First-principles data

Compound  System  Method  Remark  E_b (>0 bound) vs. interstitial F at 6.7 Å in GaAs, E_F = E_VBM(GaAs) [eV]  Dissociation energy to interstitial F 6.7 Å inside the GaAs, Fermi level at the middle of the GaAs band gap [eV]  Energy to release F into an interstitial site 6.7 Å into GaAs, Fermi level at the GaAs conduction-band minimum [eV]
Ga dangling bond with As_3 back-bonding and an added F, near the HfO₂-on-GaAs(110) interface  d = 0.9 Å from interface 2 into GaAs, lower GaAs(110)/HfO₂ interface  HSE06  one site in one model; the site was built around H, so may be tight; a lower structure may be missing; the passivant also bonds to other atoms; not checked against measurements  1.77  2.13  1.88